With transition-state theory on r²SCAN+rVV10, we obtain for the reaction O-H* + Ru(EtCp)(dmpd) → O-Ru(EtCp)* + Hdmpd (Ru(EtCp)(dmpd) = (2,4-dimethylpentadienyl)(ethylcyclopentadienyl)ruthenium) at a full inhibitor layer of trimethoxy(propyl)silane (bound by Si(nPr)(OMe)3 + H* → SiC5H13O2* + CH4O; 2.8 per nm²), less one molecule per cell, on amorphous SiO₂ with 4.1 OH per 100 Å² of surface (supercell area 1.45 nm², p_gas = 10 Pa) (remark: not checked against measurements; one patch of a glass that a learned potential made; the slab has a lower form; with estimated vibrations) a Arrhenius activation energy of the reaction from the adsorbed state (250 °C) of 1.04 eV, a log10 of the prefactor of the reaction from the adsorbed state in s⁻¹ (250 °C) of 12.6, a log10 of the rate constant of the reaction from the adsorbed state in s⁻¹ (250 °C) of 2.6, a log10 of the reverse rate constant in s⁻¹ (250 °C) of 11.3, a Arrhenius activation energy of desorption of the gaseous product (250 °C) of 1.31 eV and a log10 of the prefactor of desorption of the gaseous product in s⁻¹ (250 °C) of 19.6.

With r2SCAN, we obtain for an In atom (bonded to 5 O; 2.76 Å from the defect) at interstitial H (charge +1; as a hydroxyl; nearest metals Zn at 2.3 Å, Zn at 2.5 Å, In at 2.5 Å, In at 2.6 Å and In at 2.8 Å) in amorphous InGaZnO₄ (remark: not checked against measurements; a learned potential made the glass; without the cell's charged background, about 0.2 eV higher per unit of positive charge; with the core hole its sign may differ) an initial-state In 1s binding-energy shift (relative to its element's mean in the defect-free film) of 0.24 eV and an initial-state In 1s binding-energy shift (relative to the same atom without the defect) of 0.17 eV.